Simulation summary

r2SCAN+DMFT at 600 K with J = 1 eV and a fixed double counting run on tetragonal MnFe3Al4 (space group I4/mmm, no. 139), j: 1.0, double counting: fixed, bands: r2scan, kelvin: 600 finished: relative change in resistivity for a tenfold reduction in the assumed scattering rate = 34 %, S²σ (paramagnetic, DMFT, T = 600 K) = 0.0 μW/(cm K²), paramagnetic DMFT electronic thermal conductivity at 600 K = 16.9 W m-1 K-1
r2SCAN+DMFT at 600 K with a fixed double counting run on W3Mn2 (space group P4/mmm), double counting: fixed, bands: r2scan, kelvin: 600 finished: relative change in resistivity for a tenfold reduction in the assumed scattering rate = 72 %